Simulation summary

bare Mo(110) surface, one impact of a neutral 5 eV F atom, impact along the surface normal, target point offset 0.1 Å from the highest Mo, initial lateral distances 0.10 Å to top Mo and 1.47 Å to subsurface Mo (2.1 Å deep), substrate temperature 0 K, at the time of maximum force on the incident particle / r2SCAN (remark: not checked against measurements; one trajectory, not a mean) / potential energy change ΔE$_{pot}$ from the resting slab and far-off projectile: 4.09 eV
amorphous-phase InGaZnO$_{4}$, O atom (bonded to 1 In and 2 Ga; 3.59 Å from the defect) at interstitial H (charge -1; as a hydroxyl; nearest metals In at 2.4 Å, Zn at 2.5 Å, Ga at 2.6 Å, Zn at 2.9 Å and In at 3.0 Å) / r2SCAN (remark: not checked against measurements; a learned potential made the glass; the structure isn't a minimum in HSE06; it may ionize in a larger cell; metals trap two of the electrons, and in HSE06 such forms are almost never as stable as charge +1; without the cell's charged background, about 0.2 eV higher per unit of positive charge; with the core hole its sign may differ) / initial-state contribution to the O 1s binding energy shift from the average over O atoms in the defect-free film: 0.23 eV / initial-state contribution to the O 1s binding energy shift, referenced to the same atom with no defect present: 0.13 eV
reaction Ti(N(CH3)2)2* + H* → Ti(N(CH3)2)* + HN(CH3)2* on Si-terminated TiSi(210) (axes b < c < a) / rev-vdW-DF2 (remark: this method puts whole depositions too far uphill) / reaction energy E$_{rxn}$, non-interacting separate adsorbates: 0.70 eV
α-alumina in R$\bar{3}$c, #167, Ru-for-Al substitution (Ru$_\text{Al}$), charge -1, atom: Al with 6 O at 1.80 to 2.00 Å, 3.3 Å from the defect / PBEsol ΔSCF on r2SCAN geometries (remark: such values missed their lab check, which had only other elements) / Al 2p binding energy shift with respect to the pristine bulk: -0.54 eV
clean AlAs(110), band of the C-C stretch of CH3 bonded to C (mixed with the rock of CH3 bonded to C; one mode per cell) at the reacting site after the step AsH2C(CH3)3(g) → AsHC(CH3)3* + H* (at two bonded surface atoms (bare Al and bare As)), 1.4 nm² cell / rev-vdW-DF2 (remark: the product may have lower forms) / mean bond distance of the stretching bonds: 1.529 angstrom
*Ru(C$_{2}$H$_{5}$) + *O → *Ru(C$_{2}$H$_{4}$) + *OH on Ru(0001) / r2SCAN+rVV10//rev-vdW-DF2 (remark: this method puts whole depositions too far uphill) / reaction energy E$_{rxn}$, non-interacting separate adsorbates: 0.33 eV
beta-silicon nitride, Au-for-Si substitution (Au$_\text{Si}$), spin state with total moment 1 μB for defect charge 0 and 0 μB for defect charge -1 / DD-r2SCAN (remark: the spin is unsure; such values missed their lab check) / vertical emission energy for radiative capture of an electron by the defect in charge state 0: 4.54 eV / vertical photoionisation energy for electron release from charge state -1: 5.80 eV / vertical luminescence energy for valence-band hole capture, initial defect charge -1: 1.15 eV / vertical photoionisation energy for hole release from charge state 0: 2.41 eV
diamond cubic silicon in Fd$\bar{3}$m, #227, Ga substitutional paired with a Sn substitutional (Ga$_\text{Si}$–Sn$_\text{Si}$), charge 0, spin 1/2, about C3v symmetry, nucleus: Si with 4 Si at 2.35 to 2.36 Å, 7.74 Å from the atom with the most spin, mean of 3 alike / PBEsol on HSE06 geometries (remark: probably depends on the cell's size) / N↑ − N↓ in the atom's Voronoi cell: 0.011 electrons
aqueous oxidation of the Si-Si bond of Si(BH3⁻)(SiH3)(OH)-SiH3 (a cluster model of silicon with boron) by peracetic acid, oxidation in a single elementary step, 1 molar etchant, 3 more waters included explicitly / ωB97M-V/SMD//B3LYP-D4 (remark: this method missed its lab check) / gas-phase ΔE$_{el}$ part of the activation Gibbs energy at 25 °C: -2.3 kJ/mol / contribution of implicit solvation to the free energy of activation at 25 °C: 49.8 kJ/mol / zero-point energy contribution to the Gibbs free energy of activation at 25 °C: 6.4 kJ/mol / ΔH$_{therm}$ contribution to ΔG‡(25 °C): -0.9 kJ/mol / −TΔS‡ at 25 °C: 56.5 kJ/mol
OH-terminated amorphous SiO$_{2}$ (4.1 OH nm⁻²), reaction O-H* + Zr(NMe2)4 → O-Zr(NMe2)3* + HNMe2 (Zr(NMe2)4 = tetrakis(dimethylamido)zirconium) at a full inhibitor layer of acetic acid (bound by AcOH + OH* → C2H3O2* + H2O; 3.4 per nm²), less one molecule per cell,, at a gas pressure of 10 Pa, in a 1.45 nm² simulation cell / transition-state theory on ωB97M-V//r2SCAN+rVV10 (remark: not checked against measurements; from a constrained structure, not a true saddle; one patch of a glass that a learned potential made; the slab has a lower form; with estimated vibrations) / log10 of net reaction events per site per second at 150 °C, disregarding competing reactions: 4.1 / log10 of net reaction events per site per second at 250 °C, disregarding competing reactions: 2.7 / log10 of net reaction events per site per second at 350 °C, disregarding competing reactions: 1.5
wurtzite aluminum nitride in P6$_{3}$mc, #186, Os-for-Al substitution (Os$_\text{Al}$), minimum-energy configuration at every charge state / HSE06 (remark: not checked against measurements) / lowest eigenvalue of the elastic dipole tensor in charge state -1, with the Fermi level at the VBM (positive for lattice expansion): -5.7 eV / P$_{2}$ (principal elastic dipole components ordered P$_{1}$ ≤ P$_{2}$ ≤ P$_{3}$, positive = expansive), q = -1, E$_{F}$ = E$_{VBM}$: 16.3 eV / most positive principal value of the elastic dipole tensor for charge state -1, Fermi level pinned at the VBM (positive for an expansive defect): 16.3 eV
amorphous SiO2 with one OH group to six Si (modelled as Si36O75H6), reaction Si-O + HF → Si-F + H-O of one molecule with one Si-O bond, at one 1.62 Å bond picked for a low product, with the attacked Si bonded to 4 O, and the leaving O to 2 Si at an angle of 138° to the bond / rev-vdW-DF2 on r2SCAN+rVV10 geometries (remark: barely checked against measurements; the glass is a bond-switching model; probably about 0.2 eV too low, to judge by coupled cluster on molecules) / relative TS energy ΔE$_{TS}$ (w.r.t. the gas-phase reactant and guest-free glass): 0.75 eV / E$_{act}$ with respect to the molecule's most favorable state next to the bond: 1.29 eV
gas-phase reaction AsH2(CF3) → AsH + CHF3 / transition-state theory on r2SCAN-D4//PBE0-D3(BJ) (remark: not checked against measurements; the products need a change of spin) / log10 k$_{uni}$ (s⁻¹) in the high-pressure limit at 200 °C: -14.0 / log10 k$_{uni}$ (s⁻¹) in the high-pressure limit at 300 °C: -9.2 / log10 k$_{uni}$ (s⁻¹) in the high-pressure limit at 400 °C: -5.8
O2 adsorbed on bare monoclinic HfO2(-111), coverage 0.76 per nm², intact / ωB97M-V//r2SCAN+rVV10 (remark: not checked against measurements) / E$_{ad}$ (negative values indicate attraction to the surface): -0.26 eV
bare W(110) versus amorphous Si3N4 with 4.3 NH2 and 4.3 NH per nm², initial uptake of tetrakis(dimethylamido)hafnium after the inhibitor 1,2,4-triazole (100 Pa; a layer with a one-molecule gap in each cell wherever it stays), precursor at 10 Pa / transition-state theory on optB88-vdW//r2SCAN+rVV10 (no better than guessing on published processes) (remark: r2SCAN+rVV10 missed its lab check on sticking probabilities; first steps on ideal surfaces, not a film's selectivity; one patch of a glass that a learned potential made; the slab has a lower form; this approach missed its lab check on selectivity; uptake on W(110) may be too high) / log10 of the uptake rate ratio of W(110) to Si$_{3}$N$_{4}$ at 150 °C: 0.3 / log10 of the uptake rate ratio of W(110) to Si$_{3}$N$_{4}$ at 250 °C: 0.6 / log10 of the uptake rate ratio of W(110) to Si$_{3}$N$_{4}$ at 350 °C: 4.9
gas-phase reaction SnMe3(NEtMe) → SnMe2(NEtMe) + Me / a collision-limit estimate on CCSD(T)//PBE0-D3(BJ) (remark: not checked against measurements) / log10 of an upper bound on the high-pressure rate constant in s⁻¹ at 200 °C: -12.3 / log10 of an upper bound on the high-pressure rate constant in s⁻¹ at 300 °C: -6.9 / log10 of an upper bound on the high-pressure rate constant in s⁻¹ at 400 °C: -3.2